## pristine Al(111), surface Al atom (bonded to Al, and to 2 O, Cl and Mo of the adsorbate; 2.0 Å above the adsorbate-free surface's top heavy atom) beside the adsorbed product of the step MoO2Cl* → MoO2* + Cl* (earlier: MoO2Cl2 dissociates at its bond to Cl), 0.91 nm⁻² coverage
PBEsol ΔSCF on r2SCAN+rVV10 geometries results
remark: its lab check passed, but had no case like this; the product may have lower forms
binding energy of the Al 2p3/2 photoemission line (zero at the Fermi level, calibrated using one measured line): 73.67 eV
Al 2p3/2 chemical shift referenced to the substrate's own Al 2p3/2 line: 1.03 eV

## clean RuAl(110), surface Al atom (bonded to 6 Ru and 4 Al, and to Ru of the adsorbate; level with the adsorbate-free surface's top heavy atom; one of 2 alike) beside reacted (benzene)(1,3-cyclohexadiene)ruthenium (split into C12H13Ru (on Al and Ru) and H (on Ru)), 1.00 nm⁻² coverage
PBEsol ΔSCF on r2SCAN+rVV10 geometries results
remark: its lab check passed, but had no case like this; its calibration, in a metal, may not carry over; other products may be lower
binding energy of the Al 2p3/2 photoemission line (zero at the Fermi level, calibrated using one measured line): 71.97 eV

## hydroxyl-covered (0001) face of alpha-Al<sub>2</sub>O<sub>3</sub> bearing 15.3 bridged OH groups per square nanometre, surface Al atom (bonded to 5 O; 1.4 Å below the adsorbate-free surface's top heavy atom) beside the adsorbed product of the step O-H* + MoF6 → O-MoF5* + HF, 0.73 nm⁻² coverage
r2SCAN ΔSCF on r2SCAN+rVV10 geometries results
remark: its lab check passed, but had no case like this; its calibration, in a metal, may not carry over; the product may have lower forms
Al 2p3/2 core ionization energy (relative to the vacuum level of the surface with no adsorbate, calibrated using one experimental peak): 78.09 eV

## AlN(0001), with three F for every four top Al atoms, surface Al atom (bonded to F and 3 N; 1.8 Å below the surface's top heavy atom; one of 6 alike)
PBEsol ΔSCF on r2SCAN+rVV10 geometries results
remark: its lab check passed, but had no case like this; the slab has an unscreened polarization field; its calibration, in a metal, may not carry over
E<sub>B</sub>(Al 2p3/2) (E<sub>vac</sub> = 0, calibrated to one experimental line): 80.48 eV

## clean NiAl(110), surface Al atom (bonded to 6 Ni and 3 Al, and to Cl and Mo of the adsorbate; 0.1 Å above the adsorbate-free surface's top heavy atom) beside reacted MoOCl4 (split into Cl3MoO (on Al and Ni) and Cl (on Al and Ni)), 1.08 nm⁻² coverage
r2SCAN ΔSCF on r2SCAN+rVV10 geometries results
remark: its lab check passed, but had no case like this; its calibration, in a metal, may not carry over; other products may be lower
binding energy of the Al 2p3/2 photoemission line (zero at the Fermi level, calibrated using one measured line): 72.93 eV

## (0001) face of beta-Si<sub>3</sub>N<sub>4</sub> bearing 6.0 NH<sub>2</sub> and 6.0 NH species per square nanometre, Al atom (in C2H6Al; bonded to 2 C, and to 3 N of the surface) of the adsorbed product of the step N-H* + AlMe3 → N-AlMe2* + CH4, 0.67 nm⁻² coverage
r2SCAN ΔSCF on r2SCAN+rVV10 geometries results
remark: its lab check passed, but had no case like this; its calibration, in a metal, may not carry over; the product may have lower forms
Al 2p3/2 core ionization energy (relative to the vacuum level of the surface with no adsorbate, calibrated using one experimental peak): 76.68 eV

## α-SiO<sub>2</sub>(0001) (quartz) with 9.7 geminal Si–OH groups per nm², Al atom (bonded to O and 2 C, and to O of the surface) of intact adsorbed AlMe2(OiPr), 0.70 nm⁻² coverage
PBEsol ΔSCF on r2SCAN+rVV10 geometries results
remark: its lab check passed, but had no case like this; its calibration, in a metal, may not carry over
Al 2p3/2 core ionization energy (relative to the vacuum level of the surface with no adsorbate, calibrated using one experimental peak): 78.42 eV

## bare TiN(100), Al atom (bonded to 2 C and Cl, and to N of the surface) of intact adsorbed AlMe2Cl, coverage 0.86 per nm²
RPBE ΔSCF on r2SCAN+rVV10 geometries results
remark: its lab check passed, but had no case like this; its calibration, in a metal, may not carry over
binding energy of the Al 2p3/2 photoemission line (zero at the Fermi level, calibrated using one measured line): 73.97 eV

## CoSi<sub>2</sub>(111) (bare, Si-Co-Si termination), Al atom (in C4H10AlO; bonded to O and C, and to Co of the surface) of reacted AlMe2(OiPr) (split into C4H10AlO (on Co and Si) and CH3 (on Si)), 0.91 nm⁻² coverage
PBEsol ΔSCF on r2SCAN+rVV10 geometries results
remark: its lab check passed, but had no case like this; its calibration, in a metal, may not carry over; other products may be lower
binding energy of the Al 2p3/2 photoemission line (zero at the Fermi level, calibrated using one measured line): 73.27 eV